With hybrid DFT (HSE06), we obtain for Cr on Si's site in 4H-SiC (P63mc) (4H polytype, charge 0, spin 1, on the quasi-cubic site of Si, about C3v symmetry, nucleus: Si with 4 C at 1.88 to 1.89 Å, 3.07 Å from the atom with the most spin, mean of 9 alike) (remark: the isotropic part lacks core polarization) a smallest-magnitude principal value of the ²⁹Si hyperfine tensor of -13.5 MHz, an intermediate-magnitude principal value of the ²⁹Si hyperfine tensor of -13.7 MHz and a largest-magnitude principal value of the ²⁹Si hyperfine tensor of -16.9 MHz.

With hybrid DFT (HSE06), we obtain for Sb on Si's site next to interstitial N in diamond cubic Si (Fd-3m) (charge +1, spin 1/2, about Cs symmetry, nucleus: Si with 1 N at 1.77 Å and 3 Si at 2.33 to 2.44 Å, 3.04 Å from the atom with the most spin) (remark: sensitive to the k-mesh; the isotropic part lacks core polarization) a smallest-magnitude principal value of the ²⁹Si hyperfine tensor of -49.2 MHz, an intermediate-magnitude principal value of the ²⁹Si hyperfine tensor of -50.1 MHz and a largest-magnitude principal value of the ²⁹Si hyperfine tensor of -55.1 MHz.

Calculations on P on Ge's site next to a vacancy of Si in zinc-blende SiGe (F-43m) (an ordered alloy, charge -1, spin 1, about C3v symmetry, nucleus: Si with 4 Ge at 2.40 to 2.41 Å, 2.41 Å from the atom with the most spin, mean of 3 alike) with hybrid DFT (HSE06) (remark: the ground state is unsure; the isotropic part lacks core polarization) yield a smallest-magnitude principal value of the ²⁹Si hyperfine tensor of -1.10 MHz, an intermediate-magnitude principal value of the ²⁹Si hyperfine tensor of -2.01 MHz and a largest-magnitude principal value of the ²⁹Si hyperfine tensor of -4.85 MHz.

Calculations on a P_N center in β-N4Si3 (P63/m, No. 176) (charge -1, spin 1/2, on the N site with 3 Si at a mean 1.74 Å, about C1 symmetry, nucleus: Si with 4 N at 1.71 to 1.73 Å, 4.77 Å from the atom with the most spin) with hybrid DFT (HSE06) (remark: this charge is never the stable one; the isotropic part lacks core polarization) yield a smallest-magnitude principal value of the ²⁹Si hyperfine tensor of -68.5 MHz, an intermediate-magnitude principal value of the ²⁹Si hyperfine tensor of -68.7 MHz and a largest-magnitude principal value of the ²⁹Si hyperfine tensor of -78.9 MHz.

Calculations on a V_O-Hf_Si pair in α-quartz O2Si (P3221, No. 154) (charge +1, spin 1/2, about C1 symmetry, nucleus: Si with 3 O at 1.58 to 1.59 Å, with the most spin) with hybrid DFT (HSE06) (remark: this charge is never the stable one; the isotropic part lacks core polarization) yield a smallest-magnitude principal value of the ²⁹Si hyperfine tensor of -314 MHz, an intermediate-magnitude principal value of the ²⁹Si hyperfine tensor of -315 MHz and a largest-magnitude principal value of the ²⁹Si hyperfine tensor of -405 MHz.

Calculations on a H_i-P_Si pair in sinoite (N2OSi2) (charge -1, spin 1/2, about C1 symmetry, nucleus: Si with 1 O at 1.64 Å and 3 N at 1.70 to 1.72 Å, 2.73 Å from the atom with the most spin) with hybrid DFT (HSE06) (remark: this charge is never the stable one; the isotropic part lacks core polarization) yield a smallest-magnitude principal value of the ²⁹Si hyperfine tensor of -18.5 MHz, an intermediate-magnitude principal value of the ²⁹Si hyperfine tensor of -18.9 MHz and a largest-magnitude principal value of the ²⁹Si hyperfine tensor of -24.0 MHz.